MgTa2B6 (magnesium tantalum boride) in P6/mmm by r2SCAN meta-GGA -> N(E) within ~0.2 eV of E_F 0.138 states/eV per atom, shear modulus (VRH average) 244.0 GPa, Young's modulus (Voigt–Reuss–Hill average) 560.4 GPa, elastic constant C11 636.7 GPa, elastic constant C12 84.50 GPa, elastic constant C13 120.1 GPa
Nb3WSe6 (niobium tungsten selenide) in R3 by r2SCAN meta-GGA (remark: doubtful: the average over energy may be far from the value at the Fermi level itself, and can even change the other way) -> N(E) within ~0.2 eV of E_F 0.671 states/eV per atom
LaZn3Al intermetallic in I4mm, +1.6% axial strain in the [110] direction by HLE17 -> N(E) within ~0.2 eV of E_F 0.672 states/eV per atom
Ti2MnIr2PdAl2 in P-4m2 by TM -> N(E) within ~0.2 eV of E_F 0.313 states/eV per atom
TiMo2S2Se4 in P3m1, -3% axial strain in the [1-100] direction by MS-B86bl -> N(E) within ~0.2 eV of E_F 0.207 states/eV per atom
ThSi2-type YSi2 in I41/amd, +1% biaxial strain in the (110) plane by DFT (PBEsol) -> N(E) within ~0.2 eV of E_F 0.401 states/eV per atom, total energy per atom referenced to zero strain 2.150 meV/atom, ⟨σ_∥⟩ (tension positive) 1.822 GPa
TaIr2Co in Ama2 by WC -> N(E) within ~0.2 eV of E_F 0.575 states/eV per atom
D022 NbAl3, sheared by +2.25% between the [100] and [001] axes by DFT (PBEsol) -> N(E) within ~0.2 eV of E_F 0.163 states/eV per atom, average band velocity magnitude at E_F 2.905 10⁵ m/s, total energy per atom referenced to zero strain 2.724 meV/atom, σ_shear 2.477 GPa
Cr3RuAl4 intermetallic in P4/mmm by r2SCAN+rVV10 -> N(E) within ~0.2 eV of E_F 0.336 states/eV per atom, spin polarisation near the Fermi level -51.91 %, largest local spin magnetic moment μ_spin 3.108 μB
Sc3AuGa3Ge2 (scandium gold gallium germanide) in P-62m by SG4 -> N(E) within ~0.2 eV of E_F 0.527 states/eV per atom
Co2AuSn intermetallic in P4/mmm, (100) plane strained biaxially by -1% by PBEsol+SOC -> N(E) within ~0.2 eV of E_F 0.817 states/eV per atom, largest local spin magnetic moment μ_spin 0.645 μB, largest orbital moment magnitude on any atom 0.026 μB
Fe5Pt2PdNi2 in P4/mmm by r2SCAN meta-GGA -> N(E) within ~0.2 eV of E_F 0.614 states/eV per atom, spin polarisation near the Fermi level -54.64 %, largest local spin magnetic moment μ_spin 3.118 μB
Ti5W intermetallic in P6/mmm by DFT (PBEsol) -> N(E) within ~0.2 eV of E_F 1.080 states/eV per atom
La6Co2Pt in P-31m by DFT (PBEsol) -> N(E) within ~0.2 eV of E_F 0.992 states/eV per atom, shear modulus (VRH average) 10.27 GPa, Young's modulus (Voigt–Reuss–Hill average) 26.71 GPa, elastic constant C11 49.57 GPa, elastic constant C12 18.78 GPa, elastic constant C13 10.68 GPa
CrSn2 in P6222, +0.75% biaxial strain in the (0001) plane by v2-sregTM -> N(E) within ~0.2 eV of E_F 0.624 states/eV per atom, spin polarisation near the Fermi level 0.09 %, largest local spin magnetic moment μ_spin 2.939 μB
LaAgSe (lanthanum silver selenide) in P4/nmm by WC -> N(E) within ~0.2 eV of E_F 0.184 states/eV per atom
Zr4IrPdP2 (zirconium iridium palladium phosphide) in Pm by SCAN -> N(E) within ~0.2 eV of E_F 0.557 states/eV per atom
Ti2S3 (titanium sulfide) in R-3, +3% axial strain along [11-20] at fixed cross-section by BEEF-vdW -> N(E) within ~0.2 eV of E_F 0.702 states/eV per atom
Hf2TiRu intermetallic in P4/mmm, (001) plane strained biaxially by +0.75% by TPSS -> N(E) within ~0.2 eV of E_F 1.326 states/eV per atom, average band velocity magnitude at E_F 2.901 10⁵ m/s, total energy per atom referenced to zero strain 1.093 meV/atom, ⟨σ_∥⟩ (tension positive) 1.649 GPa
AgScInAl intermetallic in Pmmm by DFT-LDA -> N(E) within ~0.2 eV of E_F 0.544 states/eV per atom, average band velocity magnitude at E_F 6.004 10⁵ m/s
Rh4CuAl5 intermetallic in P4/mmm, (001) plane strained biaxially by +1.2% by WC (remark: doubtful) -> N(E) within ~0.2 eV of E_F 0.290 states/eV per atom
3R-Ta2CS2 in R-3m, +3% biaxial strain in the (0001) plane by rVV10 -> N(E) within ~0.2 eV of E_F 0.300 states/eV per atom, total energy per atom referenced to zero strain 27.15 meV/atom, ⟨σ_∥⟩ (tension positive) 8.644 GPa
L10 MnAl by HSE06 hybrid DFT -> N(E) within ~0.2 eV of E_F 0.337 states/eV per atom, spin polarisation near the Fermi level -43.59 %, largest local spin magnetic moment μ_spin 3.929 μB [experiment: MnAl (τ, P4/mmm): ordered moment 1.94 μB (for Mn)]
FeRu3 intermetallic in I4/mmm by DFT (PBEsol) (remark: not the ground state) -> N(E) within ~0.2 eV of E_F 1.232 states/eV per atom, average band velocity magnitude at E_F 4.355 10⁵ m/s, spin polarisation near the Fermi level -5.58 %, shear modulus (VRH average) 173.2 GPa, Young's modulus (Voigt–Reuss–Hill average) 429.4 GPa, elastic constant C11 454.4 GPa